At the r2SCAN+SOC level, Cd substituting for Zn (site 1 of 2) in MgTiRh4Zn2 (space group P4/mmm) (1 in 8) shows a substitution energy of 1.09 eV.
At the r2SCAN+D3(BJ) level, P_Se (site 1 of 4) in 4Ha-tantalum diselenide (1/24 substitution) shows a substitution energy of 1.44 eV.
At the GAM level, I substituting for Se in Hf6PtSe2 (space group P31m) (1 in 12) (remark: doubtful: it includes the strain energy of another functional's geometry) shows a substitution energy of 2.28 eV.
According to DFT (r2SCAN), Mo_Co in Co3Si (space group P6_3/mmc) (1/18 substitution) has a substitution energy of 0.41 eV.
At the DFT-PBEsol level, Hg_In (next to 3 In and 6 La) in La3Co2In4 (space group P3) (1/12 substitution) shows a substitution energy of -0.25 eV.
According to DFT (r2SCAN), Mg_In in La4InGa2 (space group R-3m) (1/4 substitution) has a substitution energy of 0.73 eV.
At the DFT (r2SCAN) level, Se_Br (next to 6 K) in CsK2Br3 (space group P-3m1) (1/12 substitution) shows a substitution energy of 2.96 eV.
According to PET-OMat-S (machine-learned potential), Ru_Rh in Rh2CuGe (space group Fm-3m) (1/16 substitution) has a substitution energy of 0.69 eV.
At the rVV10 level, La_Ta in 2H-tantalum(IV) sulfide (1/8 substitution) shows a substitution energy of 0.83 eV.
According to hybrid DFT (HSE06), P_S in ordered MgS0.25Te0.75 (space group Pmm2) (1/4 substitution) (remark: doubtful: it includes the strain energy of another functional's geometry) has a substitution energy of 3.03 eV.
At the DFT (r2SCAN) level, Na_Ge in Hf3Ge2 (space group P4/mbm) (1/12 substitution) shows a substitution energy of 4.78 eV.
According to DFT-PBEsol, Sn_Ga in Ta4ZnGaC2 (space group P-6m2) (1/4 substitution) (remark: doubtful) has a substitution energy of 0.63 eV.
At the DFT (LDA) level, Sn substituting for Bi (site 2 of 3) in Bi2Te (space group P-3m1) (1 in 24) (remark: doubtful: it includes the strain energy of another functional's geometry) shows a substitution energy of -0.35 eV.
According to DFT-PBEsol, Lu substituting for Sc in Sc2MnPd9 (space group P4/mmm) (1 in 4) has a substitution energy of 0.00 eV.
At the r2SCAN+rVV10 level, Lu_Sc (12-fold site) in Sc3Rh (space group Pnma) (1/24 substitution) shows a substitution energy of 0.09 eV.
According to AM05, Zr_Nb in Nb2Ni (space group I4/mcm) (1/16 substitution) (remark: doubtful: it includes the strain energy of another functional's geometry) has a substitution energy of -0.17 eV.